Calculated properties

crystal	system	theory	remark	E<sub>t</sub> − E<sub>v</sub> (-3/-4), Si<sub>0.25</sub>Ge<sub>0.75</sub> [eV]	E<sub>c</sub> − E(-3/-4), Si<sub>0.25</sub>Ge<sub>0.75</sub> [eV]	trap energy E<sub>T</sub> − E<sub>V</sub> for the -3/-4 transition, with respect to the a-SiO<sub>2</sub> valence band [eV]	E<sub>C</sub> − E<sub>t</sub> (-3/-4, a-SiO<sub>2</sub>) [eV]
Ge-site vacancy close to the SiO<sub>2</sub>/Si<sub>0.25</sub>Ge<sub>0.75</sub>(001) interface with relaxed Si<sub>0.25</sub>Ge<sub>0.75</sub>	z = 4.7 Å into Si<sub>0.25</sub>Ge<sub>0.75</sub>, with z = 0 at interface 2, site surrounded by 3 Ge and 1 Si nearest neighbours	HSE06	one site in one model; one charge is only metastable; includes a wider rearrangement of the stack; not converged with the cell's size; this method missed its lab check	1.18	-0.35	5.55	1.92